Zr6Co16Ge7 (Fm-3m): calculated and measured properties

Lattice constant a. Calculations give 11.57 Å with DFT-PBE. In the lab it is 11.625 Å (Mg6Cu16Si7 type) and 11.628 Å (Mg6Cu16Si7 type).